Calculated properties

ordered In0.25Al0.75As (P-43m), substitutional F on the As site (F_As), alloy with ordered site occupancies / DD-RSH-CAM / transition level above valence band (+2/0) 0.66 eV / transition level below conduction band (+2/0) 1.60 eV
amorphous indium gallium zinc oxide with an atomic ratio of In:Ga:Zn = 1:4:1, Ga atom (bonded to 5 O; 3.82 Å from the defect) at an O vacancy holding one H (charge -1; as H on metal; the missing O was bonded to 1 In, 1 Ga and 1 Zn; nearest metals Ga at 1.5 Å, In at 1.8 Å, Zn at 2.3 Å, In at 3.4 Å and Ga at 3.6 Å) / HSE06 on r2SCAN geometries (remark: such values missed their lab check; a learned potential made the glass; metals trap two of the electrons, and in HSE06 such forms are almost never as stable as charge +1) / quadrupole coupling C_Q of ⁷¹Ga -14.4 MHz
the first intermediate in the aqueous cleavage of the Ge-O bond of Ge(GeH3)(OH)2-OGeH3 (a cluster model of germanium's native oxide) by HF, 3 further explicit waters, etchant at 1 mol/L, associative path; at this point: adduct / B3LYP-D4/C-PCM / Ge-O distance (bond to the leaving group) 1.812 Å / Ge-F distance (new bond) 1.844 Å / angle between the new bond and the bond to the leaving group 95 degrees
amorphous Ga-Zn oxide (Ga:Zn = 2:1), O atom (bonded to 1 Ga and 2 Zn; 3.98 Å from the defect) at an O vacancy holding two H (charge +2; as one H on metal and a hydroxyl; the missing O was bonded to 2 Ga and 2 Zn; nearest metals Ga at 1.9 Å, Zn at 1.9 Å, Ga at 2.4 Å, Zn at 2.5 Å and Zn at 3.3 Å) / LAK on r2SCAN geometries (remark: such values missed their lab check; a learned potential made the glass) / quadrupole coupling C_Q of ¹⁷O -3.09 MHz
GaN (0001) bearing three Cl atoms for each four Ga atoms of the top layer, one impact of a neutral 50 eV Ar atom, polar angle 0°, incoming line 1.65 Å from Cl (1.8 Å above top) and 1.91 Å from Cl (1.8 Å above top), 0 K substrate, depths below the host's highest atom, negative above it / r2SCAN molecular dynamics (remark: one trajectory, not a mean) / depth of the projectile (at 29.9 fs) -1.19 Å / depth of the projectile (at 56.2 fs) -1.79 Å / depth of the projectile (at 101.9 fs) -2.99 Å / depth of the projectile (at 166.7 fs) -4.85 Å / depth of the projectile (at 206 fs) -6.06 Å
monoclinic HfO2 (P21/c), S on O's site next to S on O's site, in its lowest form at each charge / r2SCAN meta-GGA (remark: not checked against measurements) / relaxation volume (charge 0) 6.9 Å³ / slope of the formation energy with tensile biaxial strain in the (001) plane (charge 0) -501 meV/% / slope of the formation energy with tensile strain under uniaxial stress along [100] (charge 0) -30 meV/%
low-density amorphous InGaZnO4 (4.75 g/cm³), O atom (bonded to 2 In, 1 Ga and 1 Zn; 3.41 Å from the defect) at two interstitial H from a split H2 (charge 0; as one H on metal and a hydroxyl; the metals nearest to either H are Zn at 1.9 Å, In at 1.9 Å, Ga at 2.4 Å, In at 2.5 Å and Zn at 3.2 Å) / r2SCAN meta-GGA (remark: such values missed their lab check; a learned potential made the glass) / quadrupole coupling C_Q of ¹⁷O 1.90 MHz / field-gradient asymmetry η 0.10
intermetallic Al3Ir (P63/mmc), freestanding [2-1-10]-oriented nanowire, 0.43 nm in diameter,, wire stoichiometry Al3Ir, 4 atoms in the 1D unit cell / PBEsol on rescaled r2SCAN geometries (remark: not checked against measurements; run without spin, though it may be magnetic) / excess energy over the bulk crystal (0 K) 1.760 eV/atom / excess energy per nominal surface area (0 K) 1.97 J/m²